Simulation summary

VZn2 (I4/mmm) by r²SCAN → largest sphere-integrated spin magnetisation 1.62 Bohr magnetons